DFT results

CdHgTe2 (space group P21/c), sheet, 2 layers by HSE12 → ionisation energy 5.9 eV